First-principles data

cristobalite-type BAsO<sub>4</sub>
functional: HSE06
net moment: 0.00 μB/atom

orthorhombic InLiSeS in No. 25
functional: HSE06
net moment: 0.00 μB/atom

rhombohedral Al<sub>2</sub>AgLi<sub>2</sub> in No. 166
functional: r2SCAN
net moment: 0.00 μB/atom

hexagonal NbTi<sub>2</sub>C<sub>3</sub> in No. 194
functional: r2SCAN
net moment: 0.00 μB/atom